We ran r²SCAN+rVV10 on one N2 molecule in SnO2 in the amorphous state (at one cell's bottleneck, in a ring of 6 Sn and 6 O atoms, centred 1.28 Å from the nearest atom of the undisturbed glass, closest contact N to O 2.17 Å) (remark: a learned potential made the glass; bonds of the glass change; for the intact gas, which may also react with the glass; a lower path may be missing) and found that its length of the hop over the barrier is 2.6 Å, its largest net move of an atom of the glass in the hop over the barrier is 2.0 Å, its barrier of that single hop from its shallower side (at coarser settings) is 0.86 eV and its barrier of that single hop from its deeper side (at coarser settings) is 2.30 eV.